- Ba2CrO4F2 (C2): HSE06 calculated band gap 4.35 eV
- tetragonal Pt2Mg2LiSb2 (P-4m2, tetragonal): r2SCAN calculated band gap 0.00 eV